Task: estimate the rev-vdW-DF2 result for the band of the C-H stretch of CH3 bonded to N (the lower in wavenumber of 2 such; 2 modes per cell) at the reacting site after the step SiMe3(NMe2) → SiMe3* + NMe2* on W(110) with no preadsorbed species (cell covering 1.1 square nanometres) (remark: such values missed their lab check in r2SCAN+rVV10; the product may have lower forms).
Answer: harmonic band position averaged over modes with intensities as weights 2787 cm-1

Task: estimate the DFT (r2SCAN) result for Cr$_{\mathrm{Si}}$ in orthorhombic rhodium silicide (RhSi) [Pnma] (remark: not checked against measurements).
Answer: solution energy of Cr relative to bulk Cr and bulk Si 2.77 eV

Task: estimate the DFT (PBEsol) result for the band of the antisymmetric Mo-Cl stretch of Cl bonded to Mo (one mode per cell) at the reacting site after the step O-MoCl4* + H2S → O-MoCl3(SH)* + HCl (earlier: MoCl5 binds at O-H and loses Cl as HCl) on hydroxylated (101) face of α-cristobalite SiO$_2$ with 4.9 OH nm⁻² present as single silanols (cell covering 1.6 square nanometres) (remark: not checked against measurements; the product may have lower forms; less sure, as it couples to atoms that were held).
Answer: out-of-plane IR intensity per cell 2.4 km/mol

Task: estimate the PBEsol ΔSCF on r2SCAN+rVV10 geometries result for a C atom (in a molecule with no bond to the surface; bonded to H, C and N; C-C 1.37 Å, C-N 1.37 Å) of intact adsorbed imidazole on Si(100)(2×1) with 0.5 ML OH and 0.5 ML H paired on each dimer, with OH confined to one side of the row (coverage 0.85 × 10¹⁴ cm⁻²) (remark: the surface is metastable, as it has a lower form).
Answer: E$_B$(C 1s) (adsorbate-free surface E$_{vac}$ = 0, calibrated to one experimental line) 291.04 eV

Q: What does r2SCAN + Landauer transport give for S at the (10-13)[1-210] symmetric tilt grain boundary in hcp Ru (substituting for Ru, 4.5 solute atoms per nm²) (remark: this method missed its lab check on pure metals' clean boundaries; may not be converged)?
A: The solute-induced increase in specific grain boundary resistance is 0.273 fΩ m², the resistance-area product is 0.592 fΩ m², the mean probability of electron backscattering at the interface is 51.0 % and the specific Landauer conductance (per unit area) is 0.8614 ×10¹⁵ S/m².

Task: estimate the r2SCAN+rVV10 on rev-vdW-DF2 geometries result for an ordered monolayer of the sulfonic acid C8H18O3S (R-SO3H → RSO3* + ½ H2, R = octyl) on unmodified NiAl (110) surface (remark: not checked against measurements; a small difference, which magnifies errors).
Answer: energy change per molecule added on taking the packing density from 3.46 to 4.33 per nm² (negative if energy is released) -2.5 eV

Task: estimate the DFT (r2SCAN) result for an In atom (bonded to 6 O; 3.76 Å from the defect) at interstitial H (charge +1; as a hydroxyl; nearest metals Zn at 2.4 Å, In at 2.7 Å, In at 2.8 Å, In at 3.0 Å and In at 3.5 Å) in amorphous indium-zinc oxide (5:1 In:Zn) (remark: not checked against measurements; a learned potential made the glass; without the cell's charged background, about 0.2 eV higher per unit of positive charge; with the core hole its sign may differ).
Answer: initial-state chemical shift of the In 1s binding energy from its mean in the defect-free film -0.44 eV and In 1s binding energy shift without final-state effects, relative to the same atom in the absence of the defect -0.04 eV

Q: What does r2SCAN+rVV10 give for one H2 molecule in In$_2$O$_3$ glass (solute at rest in its lowest-energy site in one amorphous cell, centred 2.06 Å from the nearest atom of the solute-free host, minimum solute–host separation r(H–O) = 1.80 Å) (remark: a learned potential made the glass; for the intact gas, which may also react with the glass)?
A: The QTAIM charge of the molecule is -0.02 e, the internuclear distance of the molecule's bond is 0.779 Å, the Δr$_{max}$ of the host atoms is 0.13 Å and the glass-network distortion energy ΔE$_{dist}$ is 0.05 eV.

Task: estimate the r2SCAN+rVV10 result for a 6-atom Mn cluster on TiN(111) capped by 1 ML NH occupying the N sites of the following layer (remark: an idealized termination; this method missed its lab check; reactions weren't searched for, so a lower one may exist).
Answer: energy of the surface-bond-breaking configuration relative to the lowest-energy intact configuration -5.02 eV

Q: What does G0W0@ωB97X-D3(BJ)//ωB97X-D3(BJ) give for gaseous Ru(CO)4(PMe3) (name: tetracarbonyl(trimethylphosphine)ruthenium) (remark: not checked against measurements)?
A: The binding energy of occupied level 7, counted from the highest, with levels of like energy grouped is 14.7 eV, the binding energy of occupied level 8, counted from the highest, with levels of like energy grouped is 15.0 eV, the binding energy of occupied level 9, counted from the highest, with levels of like energy grouped is 15.1 eV, the binding energy of occupied level 10, counted from the highest, with levels of like energy grouped is 15.5 eV, the binding energy of occupied level 11, counted from the highest, with levels of like energy grouped is 15.8 eV and the binding energy of occupied level 12, counted from the highest, with levels of like energy grouped is 16.1 eV.

Q: What does r2SCAN ΔSCF give for an In atom (neighbours O at 2.15, 2.19, 2.20 and 2.20 Å; H at 1.74 Å; nearest metal Zn at 3.08 Å; 1.74 Å from the defect) at an O vacancy with one H 3.7 Å away (charge -1; as H on metal; the missing O was bonded to 1 In and 2 Zn; the metals nearest to the vacant site are Zn at 1.7 Å, In at 1.8 Å, Zn at 1.8 Å, Zn at 3.0 Å and In at 3.4 Å) in amorphous In-Zn oxide (In:Zn = 2:1) (remark: not checked against measurements; a learned potential made the glass; it may ionize in a larger cell; metals trap two of the electrons, and in HSE06 such forms are almost never as stable as charge +1; without the cell's charged background, about 0.2 eV higher per unit of positive charge)?
A: The E$_B$(In 3d) − ⟨E$_B$(In 3d, defect-free film)⟩ is 0.06 eV.

Task: estimate the LAK on r2SCAN geometries result for an O atom (bonded to 2 In and 2 Zn; 3.25 Å from the defect) at an O vacancy (charge +2; the missing O was bonded to 1 In, 1 Ga and 2 Zn; nearest metals Zn at 2.2 Å, Ga at 2.3 Å, Zn at 2.4 Å, In at 2.6 Å and Zn at 3.4 Å) in In-Ga-Zn oxide (amorphous, 2:1:3 metal atomic ratio) (remark: such values missed their lab check; a learned potential made the glass).
Answer: C_Q (e²qQ/h) of ¹⁷O -2.25 MHz

Q: What does harmonic transition-state theory on optB88-vdW//rev-vdW-DF2 give for the reaction Rh(hfac)(CO)$_2$* → Rh(CF$_3$C(O)CC(CF$_3$)O)(CO)$_2$* + H* on Rh(111) precovered with 10.2 Si per nm² (1.57 nm² cell, hfac: hexafluoroacetylacetonate) (remark: the same calculation in rev-vdW-DF2 missed its lab check on clean surfaces' barriers; the surface itself rearranges; the barrier may be too high, as the path starts above the reactants' lowest state; may be too fast, as any rise to the separated fragments isn't counted)?
A: The log10 k$_f$(200 °C) in s⁻¹ is 5.5, the log10 k$_f$(300 °C) in s⁻¹ is 6.8 and the log10 k$_f$(400 °C) in s⁻¹ is 7.7.

Task: estimate the PBE0-D3(BJ)/SMD//B3LYP-D4 result for Cd–Se bond oxidation in Cd(OH)(H$_2$O)$_2$-SeH (CdSe cluster model) by aqueous Br$_2$ (stepwise oxidation mechanism, 3 additional explicit waters, etchant concentration 1 mol/L) (remark: this method missed its lab check; the change with temperature is unreliable; rough, as its top isn't a saddle; the metal has fewer neighbors than in many solids, so may react far more easily than its film; the metal may hold too few waters; ωB97M-V's barriers on metals are below measured ones).
Answer: lg(k/s⁻¹) per bond from Eyring theory at 80 °C and c(etchant) = 1 mol/L 10.0

Task: estimate the ωB97M-V//r2SCAN+rVV10 result for WCl5 adsorbed on bare Si0.5Ge0.5(100), with buckled dimers (p(2×2)) (coverage 0.82 per nm², reacted: split into WCl3 (on Ge) and 2 × Cl (on Si), 2 W-Cl bonds opened) (remark: the same calculation in r2SCAN+rVV10 missed its lab check; one random arrangement of the alloy; other products may be lower).
Answer: ΔE$_{ads}$, reactive, from the gas phase (exothermic < 0) -4.02 eV

Q: What does hybrid DFT (HSE06) give for a nearest-neighbor Zn$_{\mathrm{Al}}$–C$_{\mathrm{Al}}$ pair in α-aluminium oxide [R$\bar{3}$c] (charge +3, spin 3/2, about C3 symmetry, nucleus: O with 3 Al at 1.86 to 1.94 Å, with the most spin, mean of 3 alike) (remark: a state with opposed spins is lower; the ground state is unsure)?
A: The ¹⁷O isotropic hyperfine coupling constant is -15.2 MHz, the anisotropic part b of the ¹⁷O hyperfine interaction (A∥ = a$_{iso}$ + 2b) is -40.1 MHz, the ¹⁷O quadrupole coupling constant is -13.1 MHz, the η$_Q$ is 0.20, the ∫(ρ↑ − ρ↓) dV over the atom's Voronoi cell is 0.773 electrons and the atomic s spin population ρ$_s$ (PAW sphere) is 0.011 electrons.